Calculations on ordered Mg0.25Zn0.75S (P-43m) with PET-OMat-S (machine-learned potential) yield a formation energy of -0.96 eV per atom. With DFT (r2SCAN), we obtain for BaCd2O4Rb2 (C2/m) a calculated smallest direct gap of 1.839 eV. Calculations on In3P2 (R-3m) (fixed In3As2 cell) with DFT (r2SCAN) yield a mean distance to the nearest neighbour of 2.770 Å and a mean distance from the P site to its 6 nearest neighbours of 2.799 Å. Calculations on HgPbSn2Te4 (P2/m) with DFT (PBEsol) yield a volume of 30.6 Å³ per atom. Calculations on Ag3AuPd6Sn2 (Cm) with AM05 (remark: doubtful: it includes the strain energy of another functional's geometry) yield an energy of mixing from Pd3Ag2Sn and Pd3Au2Sn in the Cmmm structure of -3.618 meV/atom. Calculations on rhodium (Rh) (P63/mmc) (+2% biaxial strain in (0001), no Poisson relaxation) with hybrid DFT (HSE06) yield a calculated band gap of 0.00 eV. In the lab, unstrained Rh (phase not stated) shows a band gap of 0 eV (a metal, no gap). With DFT (r2SCAN), we obtain for ordered CaCd0.5Zn1.5Se3 (P3m1) (remark: without LO-TO splitting) a highest zone-center phonon frequency of 285 cm⁻¹. Calculations on Ga2S2Se (Cc) with DFT (r2SCAN) yield a static dielectric constant of 9.6. With MS-PBEl, we obtain for PtSbSn (Pmn21) a density of states within about 0.2 eV of the Fermi level of 0.329 states/eV per atom. With DFT (r2SCAN), we obtain for GaIn2Te3 (P-3m1) ((0001) in-plane biaxial strain of -1%) a mean in-plane stress, positive in tension of -0.711 GPa. Calculations on AuCu2Hf3In3Pd3 (Imm2) with hybrid DFT (HSE06) yield a density of states within about 0.4 eV of the Fermi level of 0.315 states/eV per atom and an energy of mixing from HfPdCuIn and HfPdAuIn in the F-43m structure of 7.529 meV/atom. With vdW-DF3-opt2, we obtain for CGeSi (Imm2) (+3% strain applied along the [100] axis) a density of states within about 0.2 eV of the Fermi level of 0.035 states/eV per atom, an energy relative to the unstrained cell of 8.794 meV/atom and a uniaxial stress, positive in tension of 6.609 GPa. Calculations on lead(II) oxide (PbO) (Pnma) (-3% biaxial strain in (100), no Poisson relaxation) with rVV10 yield a lowest optical phonon at the zone centre (negative if imaginary) of 12.87 cm⁻¹. Calculations on LiY4Zn (P4/mmm) with r2SCAN+D3(BJ)+SOC yield a formation energy of -0.08 eV per atom. Calculations on LiNOZr (Pmmn) with SevenNet-l3i5 (machine-learned potential) yield a volume of 11.2 Å³ per atom. Calculations on Fr2Na3I2Cl3 (Cm) with PET-MAD-S 1.6 (machine-learned potential) yield a formation energy of -1.91 eV per atom. Calculations on zinc-blende aluminum phosphide with r2SCAN0 yield a calculated smallest direct gap of 5.225 eV. Experiment gives it a smallest direct gap of 3.6 eV (298 K). Calculations on Gd2BiO2 (I4/mmm) with DFT (PBEsol) yield a volume of 20.2 Å³ per atom. Calculations on Mo3Rh2Ni (P-6m2) with DFT (r2SCAN) yield a formation energy of 0.02 eV per atom. With hybrid DFT (HSE06), we obtain for cubic calcium metasilicate perovskite (Pm-3m) a calculated band gap of 5.90 eV. Calculations on barium metaniobate (BaNb2O6) (P4/mmm) with MACE-MPA-0 (machine-learned potential) yield a formation energy of -2.87 eV per atom. With MACE-MPA-0 (machine-learned potential), we obtain for Co4PtAl5 (P4/mmm) (+2.25% shear strain between [110] and [001]) a lowest optical phonon at the zone centre (negative if imaginary) of 66.61 cm⁻¹. With hybrid DFT (HSE06), we obtain for ClNa2ORb (P4/mbm) an onset of strong absorption (10 per μm) of 4.845 eV, a reflectance at 589 nm of 5.962 %, a refractive index at 589 nm of 1.646, an extinction coefficient at 589 nm of 0.000, a refractive index at 193 nm of 1.722 and an extinction coefficient at 193 nm of 0.332. With r2SCAN+rVV10, we obtain for Cd2InLa3 (P4/mmm) a volume of 30.0 Å³ per atom. With SevenNet-0 (machine-learned potential), we obtain for Cu2O5Zn3 (R3m) a volume of 12.1 Å³ per atom. With PBE0, we obtain for Ag2NiO4Pd (P2/m) a calculated band gap of 2.31 eV. With r2SCAN+D3(BJ), we obtain for S2Sb2Te (R-3m) ((0001) in-plane biaxial strain of +0.75%) a volume of 27.0 Å³ per atom. With WC, we obtain for Au3Bi2SbSn6 (C2/m) a density of states within about 0.4 eV of the Fermi level of 0.492 states/eV per atom. Calculations on Lu2S2BrI (Pmm2) with rVV10 yield a volume of 30.2 Å³ per atom. Calculations on CuAl2-type NiTa2 with mBEEF yield a density of states within about 0.2 eV of the Fermi level of 0.965 states/eV per atom. Calculations on CdGaAsSe (R3m) with PET-OMat-S (machine-learned potential) yield a formation energy of -0.44 eV per atom. Calculations on Al2As2InN (Cm) (P = 8 GPa) with DFT (PBEsol) (remark: without LO-TO splitting) yield a highest zone-center phonon frequency of 681 cm⁻¹.